DFT results

DFT-r2SCAN run on PdAuZn5 (P4/mmm) finished: volume = 16 Å³ per atom
DFT-r2SCAN run on K2URuO6 (Fm-3m) finished: colour CIELAB (L*) = 55, colour CIELAB (a*) = -10, colour CIELAB (b*) = -5, colour CIELAB (C*) = 11
r2SCAN+U run on CrF6Sr (R-3) finished: Curie temperature = 2.1 K, mean field temperature = 2.7 K, Curie Weiss temperature = 2.7 K, magnon bandwidth = 0.94 meV, spin wave stiffness = 3.5 meV Å², exchange stiffness = 0.02 pJ/m
r2SCAN+U run on F2La2NiO3 (Cccm) finished: quadrupole coupling size (Ni) = 43.2 MHz, highest NQR line (Ni) = 21.6 MHz, field gradient Vzz (F) = 3.42 ×10²¹ V/m², field gradient's asymmetry (F) = 0.64
DFT-r2SCAN run on CaS3Sn (R-3) finished: field gradient Vzz (Ca) = 0.21 ×10²¹ V/m², field gradient's asymmetry (Ca) = 0.00, quadrupole coupling size (Ca) = 0.209 MHz, highest NQR line (Ca) = 0.045 MHz, field gradient Vzz (Sn) = 0.32 ×10²¹ V/m², field gradient's asymmetry (Sn) = 0.00
r2SCAN+U run on CuFeMnO4 (P4122) finished: energy above hull = 37 meV/atom, density = 5.40 g/cm³
DFT-r2SCAN run on RaFe2S3 (Amm2) finished: theoretical least direct gap = 1.16 eV, theoretical band gap with spin-orbit coupling = 1.12 eV
DFT-r2SCAN run on dicesium sodium ferricyanide (P21/c) finished: field gradient Vzz (Cs) = -2.36 ×10²¹ V/m², field gradient's asymmetry (Cs) = 0.45, quadrupole coupling size (Cs) = 0.195 MHz, highest NQR line (Cs) = 0.041 MHz, field gradient Vzz (Na) = -0.166 ×10²¹ V/m², field gradient's asymmetry (Na) = 0.88
DFT-HSE06 run on Sc3O3N (P21/m) finished: theoretical band gap = 2.4 eV
DFT-r2SCAN run on Ca4Mg3H14 (P-62m) finished: nearest neighbours (Mg–H) = 1.83 Å, nearest neighbours (Ca–H) = 2.29 Å
r2SCAN+rVV10 run on KSbSe2 (P-1) finished: bulk over shear modulus = 1.89, longitudinal sound speed = 2.84 km/s, transverse sound speed = 1.58 km/s, mean sound speed = 1.76 km/s, Debye temperature = 168 K, minimum lattice thermal conductivity = 0.34 W/(m K)
DFT-r2SCAN run on CrNb2Se4 (C2/m) finished: bulk modulus = 80 GPa